Calculated properties

optB88-vdW run on Zr-Nb-Pd compound Zr₂Nb₂Pd in I4/mmm finished: density of states N(E) averaged over approximately EF ± 0.4 eV = 0.915 states/eV per atom
AM05 run on Ta3V2S8 in C2/m (remark: doubtful: it includes the strain energy of another functional's geometry) finished: ΔH_mix relative to V₅S₈ (C2/m) and Ta₅S₈ (C2/m) = 11.72 meV/atom
DFT (r2SCAN) run on Lu₂O₂Se(112̄0) slab in P6₃/mmc, slab thickness = 3.7 Å finished: calculated energy gap = 3.0 eV
hybrid DFT (HSE06) run on Ta-Ru-Rh compound Ta₆Ru₅Rh in C2/m, (100) facet, slab thickness = 6.2 Å finished: work function φ = 4.6 eV